compound, system, theory, remark, harmonic wavenumber of the band's lowest mode [cm-1], harmonic wavenumber of the band's highest mode [cm-1]
hydroxylated (001) surface of monoclinic HfO₂ with 7.6 bridging OH groups per nm², "band of the antisymmetric Hf-O stretch of OH bonded to two Hf (3 modes per cell) at the reacting site before the step O-H* + (O)2HfCl2* → (O)3HfCl* + HCl (earlier: HfCl4 binds at O-H and loses Cl as HCl, then the grafted group loses Cl as HCl to another O-H; one surface proton had also moved), simulation cell of 1.1 nm²", r²SCAN+rVV10, "such values missed their lab check in r2SCAN+rVV10; less sure, as it couples to atoms that were held", 497, 544
α-cristobalite SiO2(101) with 4.9 single silanols per nm², "band of the O-H stretch of weakly hydrogen-bonded OH bonded to Si (the higher in wavenumber of 2 such; 2 modes per cell) at the reacting site before the step O-SiMe3* + Al2Me6 → O-Al2Me5* + SiMe4 (earlier: SiMe3(NMe2) binds at O-H and loses NMe2 as HNMe2), 1.6 nm² cell", r²SCAN+rVV10, such values missed their lab check in r2SCAN+rVV10, 3743, 3760